{"formula": "IrO2 (iridium oxide)", "sg": "P-3m1, No. 164", "observed": "IrO2 (P42/mnm): formation enthalpy -241.5 kJ/mol, or -0.8343 eV/atom (298 K)", "xc": "DFT-PBEsol", "E_f [eV atom⁻¹]": -0.60}